{"formula": "AlInP2", "sg": "#115", "case": "carbon replacing aluminum (CAl)", "xc": "DD-RSH-CAM", "remark": "this method missed its lab check", "highest stable charge [e]": 1, "lowest stable charge [e]": -1}
{"formula": "AlGaSb2", "sg": "#115", "case": "cobalt interstitial (Co_i), alloy with ordered site occupancies", "xc": "r²SCAN+rVV10 with HSE06 band edges", "remark": "a lower state may be missing; a further charge may be stable", "highest stable charge [e]": 1, "lowest stable charge [e]": 0.00}
{"formula": "Al8SbAs7", "sg": "#216", "case": "titanium replacing aluminum (TiAl), ordered-alloy host, Wyckoff position 16e, coordinated by 4 As atoms (mean bond length 2.48 Å)", "xc": "r²SCAN with HSE06 band edges", "remark": "this method missed its lab check", "highest stable charge [e]": 1, "lowest stable charge [e]": -1}
{"formula": "Al3InP4", "sg": "#215", "case": "boron replacing phosphorus (BP), alloy with ordered site occupancies", "xc": "HSE06", "remark": "a charge may not be stable", "highest stable charge [e]": 1}
{"formula": "rhombohedral AlLaO3", "sg": "#167", "case": "tungsten replacing lanthanum (WLa)", "xc": "DD-RSH-CAM", "highest stable charge [e]": 3, "lowest stable charge [e]": -2}
{"formula": "Zn7MgSe8", "sg": "#216", "case": "hafnium replacing zinc (HfZn), chemically ordered alloy, 4b site, 4 Se neighbors, mean bond length 2.47 Å", "xc": "HSE06", "remark": "a lower state may be missing; a further charge may be stable", "highest stable charge [e]": 2, "lowest stable charge [e]": 0.00}
{"formula": "alpha-BeO", "case": "calcium replacing beryllium (CaBe)", "xc": "DD-RSH-CAM", "highest stable charge [e]": 1, "lowest stable charge [e]": -2}
{"formula": "m-HfO2", "case": "arsenic replacing oxygen (AsO), 4e Wyckoff site with mixed coordination by hafnium (3) and oxygen (1), ⟨d⟩ = 2.19 Å over all neighbours", "xc": "r²SCAN with HSE06 band edges", "remark": "a further charge may be stable; this method missed its lab check", "highest stable charge [e]": 7}
{"formula": "Al3InAs4", "sg": "#215", "case": "tungsten replacing indium (WIn), alloy with ordered site occupancies", "xc": "HSE06", "highest stable charge [e]": 1, "lowest stable charge [e]": -1}
{"formula": "1T-HfS2", "sg": "P-3m1", "case": "interstitial Fe", "xc": "HSE06", "remark": "a lower state may be missing; a further charge may be stable; this method missed its lab check", "highest stable charge [e]": 2, "lowest stable charge [e]": 0.00}
{"formula": "Ga3AlP4", "sg": "P-43m", "case": "interstitial Ni, an ordered alloy", "xc": "r²SCAN with HSE06 band edges", "remark": "a lower state may be missing", "highest stable charge [e]": 1, "lowest stable charge [e]": 0.00}
{"formula": "zinc-blende ZnS", "sg": "F-43m", "case": "interstitial P", "xc": "DD-RSH-CAM", "remark": "a lower state may be missing; a further charge may be stable; this method missed its lab check", "highest stable charge [e]": 3, "lowest stable charge [e]": -1}
{"formula": "wurtzite CdS", "sg": "P63mc", "case": "Sc on Cd's site", "xc": "DD-RSH-CAM", "remark": "this method missed its lab check", "highest stable charge [e]": 1, "lowest stable charge [e]": 0.00}
{"formula": "rhombohedral TiBaO3", "case": "tin replacing barium (SnBa)", "xc": "DD-RSH-CAM", "remark": "a further charge may be stable", "highest stable charge [e]": 2, "lowest stable charge [e]": 0.00}
{"formula": "cubic SrTiO3", "sg": "Pm-3m", "case": "Ce on Sr's site", "xc": "DD-RSH-CAM", "remark": "a further charge may be stable; not checked against measurements", "highest stable charge [e]": 2, "lowest stable charge [e]": 0.00}
{"formula": "α-MoO3", "sg": "#62", "case": "copper interstitial (Cu_i)", "xc": "HSE06", "remark": "a lower state may be missing; a charge may not be stable; a further charge may be stable; this method missed its lab check", "highest stable charge [e]": 3}